Formula  Symmetry  Method  Average volume per atom [Å3/atom]
ZnSbO2F  P21/m  r2SCAN+rVV10  13.2
CrCu4  C2/m  DFT-HSE06  11.8